Simulation summary

CoRu2Al3 intermetallic (space group P-3m1)
functional: AM05
energy of mixing from RuAl and CoAl in the Pm-3m structure: 1.114 meV/atom